First-principles data

Compound; Case; Theory; Remark; Desorption energy (E_des) of the etch product [eV]
InF3(01-12); reaction In(tfac)2* + F* → In vacancy + InF(tfac)2(g) (tfac = trifluoroacetylacetonate) at a top In atom (originally bonded to 6 F), 1.17 nm² cell; RPBE//r2SCAN+rVV10; "not checked against measurements; a state may be metastable"; 0.89
ScF₃(100), fivefold site; reaction Sc(PEt3)2* + 3 F* → Sc vacancy + ScF3(PEt3)2(g) at a top Sc atom (originally bonded to 5 F), 1.62 nm² cell; r2SCAN+rVV10; "not checked against measurements; a state may be metastable; includes a rearrangement of the surface; the vacancy's form may be peculiar to r2SCAN+rVV10"; 4.58